DFT results

At the PET-OMat-S (machine-learned potential) level, β-Si₃N₄ [P6₃/m] (-2.4% uniaxial strain along [1-100]) shows a strain energy of 6.086 meV/atom and a uniaxial stress σ (positive in tension) of -7.430 GPa. According to PET-MAD-S 1.6 (machine-learned potential), WPb₂ [P6₂22] (+2% biaxial strain in the (0001) plane, other dimensions held) has a strain energy of 11.67 meV/atom and an average in-plane stress (tensile positive) of 3.973 GPa. According to MACE-MPA-0 (machine-learned potential), HfRu₂IrO₈ [C2/m] (+2.4% uniaxial strain along [100]) has a strain energy of 1.883 meV/atom and a uniaxial stress σ (positive in tension) of 2.391 GPa. At the CHGNet 0.3.0 (machine-learned potential) level, Ti₅VO₁₀ [Amm2] (+3% biaxial strain in the (001) plane, other dimensions held) shows a strain energy of 17.50 meV/atom and an average in-plane stress (tensile positive) of 7.529 GPa. At the MACE-MPA-0+D3(BJ) (machine-learned potential) level, In₇GaTe₄Se₄ [Pm] (-1% uniaxial strain along [100]) shows a strain energy of 0.450 meV/atom and a uniaxial stress σ (positive in tension) of -0.453 GPa. At the LAK level, Zn6WTeN8 [Pm] (+2.4% uniaxial strain along [001]) shows a strain energy of 4.519 meV/atom and a uniaxial stress σ (positive in tension) of 4.828 GPa. According to MACE-MPA-0 (machine-learned potential), VO [I4/mmm] (+3.6% shear strain between [110] and [001]) has a strain energy of 2.367 meV/atom and a shear stress of 1.975 GPa. According to GFN1-xTB (tight binding), ordered Sn₀.₅Ge₀.₂₅Si₀.₂₅ [P4̄m2] (-1.5% biaxial strain in the (001) plane, other dimensions held) has a strain energy of 5.767 meV/atom and an average in-plane stress (tensile positive) of -2.281 GPa. At the PET-MAD-S 1.6 (machine-learned potential) level, Al₆Sb₅As [Pm] (+3% uniaxial strain along [100]) shows a strain energy of 6.264 meV/atom and a uniaxial stress σ (positive in tension) of 2.370 GPa. According to PET-OMat-S+D3(BJ) (machine-learned potential), HfZr₂S₆ [P3̄m1] (-3% biaxial strain in the (0001) plane) has a strain energy of 22.82 meV/atom and an average in-plane stress (tensile positive) of -4.547 GPa. According to MACE-MPA-0 (machine-learned potential), Zr₂TiPdSi₄ [Pm] (+3% uniaxial strain along [001]) has a strain energy of 4.094 meV/atom and a uniaxial stress σ (positive in tension) of 2.698 GPa. According to GGA-PBE, B20 FeSi (-0.5% biaxial strain in the (111) plane) has a strain energy of 0.878 meV/atom and an average in-plane stress (tensile positive) of -2.439 GPa. According to GGA-PBEsol, OsGe [P2₁3] (+0.8% biaxial strain in the (111) plane) has a strain energy of 2.427 meV/atom and an average in-plane stress (tensile positive) of 3.305 GPa. According to PBE+D3(BJ), ordered Cd₀.₅Zn₀.₅O [R3m] (-1% biaxial strain in the (0001) plane) has a strain energy of 1.352 meV/atom and an average in-plane stress (tensile positive) of -1.544 GPa. According to GGA-PBE, Cd₅ZnSSe₅ [Pm] (+3.6% uniaxial strain along [010]) has a strain energy of 4.588 meV/atom and a uniaxial stress σ (positive in tension) of 1.527 GPa. According to GFN1-xTB (tight binding), ordered Sn₀.₂₅Ge₀.₇₅ [P3̄m1] (+0.8% biaxial strain in the (0001) plane) has a strain energy of 1.192 meV/atom and an average in-plane stress (tensile positive) of 0.874 GPa. At the GGA-PBEsol level, Ni₂Cu₃ [I4/mmm] (+2% uniaxial strain along [110]) shows a strain energy of 1.496 meV/atom and a uniaxial stress σ (positive in tension) of 2.333 GPa. At the GGA-PBEsol level, Ba₂ZrTiO₆ [Fm3̄m] (+1.6% biaxial strain in the (110) plane, other dimensions held) shows a strain energy of 8.025 meV/atom and an average in-plane stress (tensile positive) of 6.063 GPa. According to SevenNet-l3i5 (machine-learned potential), Mn₂Pd₃Ag₃ [I4mm] (-0.75% uniaxial strain along [001]) has a strain energy of 0.190 meV/atom and a uniaxial stress σ (positive in tension) of -0.482 GPa. According to SevenNet-l3i5 (machine-learned potential), MnFeGe₄ [I422] (+2% biaxial strain in the (100) plane, other dimensions held) has a strain energy of 9.292 meV/atom and an average in-plane stress (tensile positive) of 4.780 GPa. At the GGA-PBE level, K₆TaNbO₁₆ [C2] (-1% biaxial strain in the (001) plane) shows a strain energy of 0.804 meV/atom and an average in-plane stress (tensile positive) of -0.585 GPa. At the GFN1-xTB (tight binding) level, In₃GaAl₂P₆ [P3m1] (+2.25% shear strain between [11-20] and [0001]) shows a strain energy of 1.015 meV/atom and a shear stress of 0.601 GPa. According to GGA-PBE, rock-salt AgCl [Fm-3m] (+4.5% shear strain between [001] and [110]) has a strain energy of 0.910 meV/atom and a shear stress of 0.282 GPa. At the r²SCAN level, MgLa₂O₄ [I4/mmm] (+0.8% biaxial strain in the (001) plane) shows a strain energy of 1.195 meV/atom and an average in-plane stress (tensile positive) of 1.948 GPa. According to MACE-MPA-0 (machine-learned potential), a free-standing 2D crystal of Bi₂Se₃ (+1.6% biaxial strain in its plane) has a strain energy of 2.222 meV/atom and an avg. in-plane σ_2D (tension > 0) of 0.471 N/m. At the PET-OMat-S (machine-learned potential) level, Hf₃Ni₂Si₃ [Cmcm] (-3% biaxial strain in the (001) plane) shows a strain energy of 28.68 meV/atom and an average in-plane stress (tensile positive) of -10.51 GPa. According to PBE+D3(BJ), ordered WSe₁.₇₅Te₀.₂₅ [Cm] (-2.4% biaxial strain in the (100) plane) has a strain energy of 17.32 meV/atom and an average in-plane stress (tensile positive) of -5.831 GPa. At the rev-vdW-DF2 level, Ge₂SbAsTe₅ [P3m1] (+1.6% biaxial strain in the (0001) plane) shows a strain energy of 3.653 meV/atom and an average in-plane stress (tensile positive) of 1.246 GPa. At the PET-OMat-S (machine-learned potential) level, FeCd₁₃ [C2/m] (-3% uniaxial strain along [010]) shows a strain energy of 0.898 meV/atom and a uniaxial stress σ (positive in tension) of -0.397 GPa. According to GGA-PBE, cubic SrTiO₃ [Pm3̄m] (+1.5% uniaxial strain along [001], other dimensions held) has a strain energy of 2.340 meV/atom and a uniaxial stress σ (positive in tension) of 4.327 GPa. At the HSE level, rutile (TiO₂) (+1.5% uniaxial strain along [001]) (remark: doubtful: it includes the strain energy of another functional's geometry) shows a strain energy of 2.057 meV/atom. According to GGA-PBE, InGa2As3 [Cm] (+3% shear strain between [100] and [010]) has a strain energy of 2.021 meV/atom and a shear stress of 0.850 GPa.